Simulation summary

Cu1 F8 Na4 Pd1 [P-1, triclinic] | HSE06 | net magnetic moment 0.07 μB per atom